| crystal | space group | method | longitudinal sound velocity vl (polycrystalline) [km/s] | speed of sound (shear waves, polycrystal) [km/s] | elastic Debye temperature θD [K] | expt. |
|---|---|---|---|---|---|---|
| simple cubic Se | Pm-3m | MACE-MPA-0 (machine-learned potential) | 3.948 | 1.603 | 188.7 | Se (amorphous): longitudinal speed of sound = 1.84 km/s (290 K), transverse speed of sound = 0.96 km/s (290 K); Se (trigonal, P3121): Debye temperature = 151 K (measured at about half the Debye temperature) |